Simulation summary

Task: estimate the PBEsol result for CHfNbSn (P6₃mc).
Answer: DOS near E_F (about ±0.2 eV) 0.517 states/eV per atom, G_H 79.49 GPa, Young's modulus (Voigt–Reuss–Hill average) 205.4 GPa, elastic constant C11 243.1 GPa, elastic constant C12 130.4 GPa and elastic constant C13 113.1 GPa